DFT results

ωB97X-D3(BJ) predicts that gaseous SO3⁻ (doublet, anion of: sulfur trioxide) has a S–O distance (center to ligand) of 1.475 Å and a bond angle ∠(O–S–O) of 114 degrees. ωB97X-D3(BJ) predicts that gaseous SOCl⁺ (singlet, cation of: chlorooxosulfur) has a sulfur–oxygen distance of 1.411 Å, a sulfur–chlorine distance of 1.916 Å and a bond angle ∠(Cl–S–O) of 113 degrees. ωB97X-D3(BJ) gives gaseous S(OH) (name: hydroxosulfur) a sulfur–oxygen distance of 1.626 Å. ωB97X-D3(BJ) predicts that gaseous SOF⁻ (singlet, anion of: fluorooxosulfur) has a sulfur–oxygen distance of 1.520 Å, a sulfur–fluorine distance of 1.736 Å and a bond angle ∠(F–S–O) of 106 degrees. ωB97X-D3(BJ) gives gaseous SO2Br⁻ (singlet, anion of: bromodioxosulfur) a S–O distance (center to ligand) of 1.450 Å, a sulfur–bromine distance of 2.663 Å, a bond angle ∠(Br–S–O) of 102 degrees and a bond angle ∠(O–S–O) of 115 degrees. ωB97X-D3(BJ) predicts that gaseous SOCl⁻ (triplet, anion of: chlorooxosulfur) (remark: a ground state's spin is unsure) has a sulfur–oxygen distance of 1.500 Å, a sulfur–chlorine distance of 2.880 Å and a bond angle ∠(Cl–S–O) of 179 degrees. ωB97X-D3(BJ) predicts that gaseous SO2Cl2⁻ (doublet, anion of: sulfuryl chloride) has a S–O distance (center to ligand) of 1.439 Å, a S–Cl distance (center to ligand) of 2.354 Å, a bond angle ∠(Cl–S–Cl) of 121 degrees, a bond angle ∠(Cl–S–O) of 105 degrees and a bond angle ∠(O–S–O) of 117 degrees. ωB97X-D3(BJ) predicts that gaseous S(O)H (name: hydridooxosulfur) has a sulfur–oxygen distance of 1.497 Å, a sulfur–hydrogen distance of 1.368 Å and a bond angle ∠(H–S–O) of 104 degrees.